Calculated properties

* Ba4RbSb3O in I4/mcm: HSEsol calculated E_gap 1.56 eV
* AlCuAu2 in I-4m2: PET-MAD-S 1.6 (machine-learned potential) enthalpy of formation -0.22 eV atom⁻¹
* ordered GaP0.4As0.4Sb0.2 in Imm2: SevenNet-l3i5+D3(BJ) (machine-learned potential) Debye characteristic temperature from elastic data 286.8 K
* CdGa5P4 in R3m: r2SCAN+rVV10 DOS near EF (about ±0.2 eV) 0.247 states/eV per atom
* 4H-SnS2: LDA bulk modulus B 44 GPa; vs lab value: SnS2 (P-3m1): bulk modulus = 27.9 GPa
* SnGeHf2O6, sheet, +1% biaxial strain in its plane: r²SCAN (remark: doubtful) electron affinity χ 2.63 eV
* ordered In0.5Ga0.5As in P3m1, +1.6% biaxial strain parallel to (0001): r²SCAN out-of-plane strain ε⊥ for the (0001) orientation -0.676 %
* SnTiCa2O6 in P4/mmm: GGA-PBEsol (remark: doubtful) electron effective mass 0.63 m_0